DFT results

Task: estimate the r2SCAN+rVV10 result for BaMn4As2Te2 (I4/mmm).
Answer: mass per unit volume 5.56 g/cm^3, E_hull (compound itself excluded from the hull) 33 meV per atom and E_coh 3.82 eV/atom

Task: estimate the r2SCAN+rVV10 result for CuIn3Te5 (C2, #5).
Answer: mass per unit volume 5.85 g/cm^3, E_hull (compound itself excluded from the hull) 4 meV per atom and E_coh 3.12 eV/atom
Experimentally, CuIn3Te5 (sphalerite, F-43m) has a density of 5.94 g/cm³ (directly measured, not X-ray).

Task: estimate the r2SCAN+rVV10 result for HgNiSe2 (P-1, #2) (spin-restricted).
Answer: mass per unit volume 8.61 g/cm^3, E_coh 3.01 eV/atom and electronic density of states at the Fermi level N(E_F) 0.315 per eV per atom

Task: estimate the PBEsol result for TiMo6S8 (R-3).
Answer: mass per unit volume 5.86 g/cm^3, E_hull (compound itself excluded from the hull) 88 meV per atom and electronic density of states at the Fermi level N(E_F) 0.38 per eV per atom

Task: estimate the r2SCAN result for YSiB2O5N (P-1, #2).
Answer: mass per unit volume 4.57 g/cm^3 and E_coh 6.65 eV/atom

Task: estimate the r2SCAN result for Sc3NbN4 (P-3m1).
Answer: mass per unit volume 5.34 g/cm^3, E_hull (compound itself excluded from the hull) 1 meV per atom, E_coh 6.73 eV/atom and electronic density of states at the Fermi level N(E_F) 0.07 per eV per atom

Q: What does r2SCAN give for Hf2TiN4 (Pnma)?
A: The mass per unit volume is 9.87 g/cm^3, the E_hull (compound itself excluded from the hull) is 40 meV per atom and the E_coh is 7.00 eV/atom.

Q: What does r2SCAN+U give for Al4Mo6O15 (R-3c, #167)?
A: The mass per unit volume is 5.86 g/cm^3 and the E_hull (compound itself excluded from the hull) is 38 meV per atom.